Computed values

PET-OMat-S (machine-learned potential) gives GeSn$_{9}$ (R3m, No. 160) an elastic constant C44 of 17.58 GPa, a Poisson's ratio (Hill average) of 0.271, a Vickers hardness (empirical estimate) of 2.969 GPa, a longitudinal speed of sound in a polycrystal of 3.424 km/s, a transverse speed of sound in a polycrystal of 1.920 km/s and an elastic Debye temperature of 193.5 K. r2SCAN predicts that BaO$_{8}$PdV$_{2}$ (P$\bar{3}$, No. 147) (+2% biaxial strain in (11$\bar{2}$0), no Poisson relaxation) (remark: without LO-TO splitting) has a highest zone-center phonon frequency of 938 cm⁻¹. SevenNet-0 (machine-learned potential) predicts that NbTaW (Amm2, No. 38) has a bulk modulus of 238 GPa. HSE06 gives T′-La2CuO4 (I4/mmm) (-2.25% biaxial strain in the (100) plane, other dimensions held) a lowest optical phonon at the zone centre (negative if imaginary) of 134.0 cm⁻¹. r2SCAN+D3(BJ)+SOC gives MgSeTeZn (Cc, No. 9) a formation energy of -0.93 eV per atom. MACE-MPA-0 (machine-learned potential) predicts that GeSi$_{4}$Sn$_{3}$ (Pmm2, No. 25) ((010)-plane biaxial strain: +1.6%) has a volume of 26.3 Å³ per atom. PBEsol predicts that Al$_{9}$TaTi$_{2}$ (Fmmm, No. 69) has a lowest optical phonon at the zone centre (negative if imaginary) of 109.9 cm⁻¹, an electron-phonon coupling constant λ of 0.142 and an electrons' mean free path at 300 K of 15.96 nm. HSEsol+SOC gives Pb3GeS4 (R-3m) a theoretical smallest direct gap of 0.210 eV. HSE06 gives Cd$_{3}$PbSeTe$_{3}$ (Pmm2, No. 25) (remark: doubtful) a hole mass (harmonic mean over directions) of 0.889 m_e. r2SCANh predicts that Al$_{3}$In$_{3}$NP$_{5}$ (P3m1, No. 156) (+1.5% [1$\bar{1}$00] uniaxial strain) (remark: doubtful) has a theoretical smallest direct gap of 0.351 eV. HSE06 predicts that BaO$_{8}$SrW$_{2}$ (I$\bar{4}$, No. 82) has a mean electron effective mass of 1.82 electron masses. LDA gives Al$_{3}$As$_{2}$N (Cmc2$_{1}$, No. 36) a volume of 17.2 Å³ per atom. PBEsol+SOC predicts that Co$_{5}$Ni (P4/mmm, No. 123) (keeping the Rh$_{5}$Ni lattice) has a net magnetic moment of 1.59 μB per atom. r2SCAN+D3(BJ)-ATM predicts that Na2LiRhH6 (Fm-3m) has a mean electronic relative permittivity of 3.874, a long-wavelength refractive index (mean over directions) of 1.968 and a birefringence (extraordinary less ordinary index) of 0.000. PBEsol gives NbPtTa (Fmmm, No. 69) a lowest optical phonon at the zone centre (negative if imaginary) of 83.46 cm⁻¹, an electron-phonon coupling constant λ of 0.480 and an electrons' mean free path at 300 K of 3.324 nm. rVV10 gives Br$_{2}$CY$_{2}$ (R$\bar{3}$m, No. 166) (remark: without LO-TO splitting) a highest zone-center phonon frequency of 488 cm⁻¹. SCAN+rVV10 gives MnNaSe$_{2}$ (I$\bar{4}$m2, No. 119) a volume of 23.1 Å³ per atom. HSE06 predicts that Cu$_{2}$S$_{3}$SeSiZn (Cm, No. 8) has a theoretical smallest direct gap of 2.303 eV. r2SCAN gives Pt$_{3}$Re (I4/mmm, No. 139) a volume of 14.9 Å³ per atom. r2SCAN gives S$_{2}$Se$_{3}$Zn$_{5}$ (R3m, No. 160) a formation energy of -0.90 eV per atom. TPSS gives CsO$_{2}$Sb (C2/c, No. 15) (remark: doubtful: it includes the strain energy of another functional's geometry) a formation energy of -1.57 eV per atom. r2SCAN predicts that PbZnSeTe (P3m1) has a formation energy of -0.49 eV per atom. r2SCAN gives Be2CdSe2Te (Cmc21) a mean electron effective mass of 0.36 electron masses. HSE06+D3(BJ) predicts that AuLuSTe (R$\bar{3}$m, No. 166) has a theoretical band gap of 0.64 eV.